Computed values

| compound | space group | functional | relative energy vs. the C2221 polymorph [meV atom⁻¹] |
|---|---|---|---|
| tetragonal SiO2 (silicon dioxide) | I-42d | r2SCAN meta-GGA | -2.80 |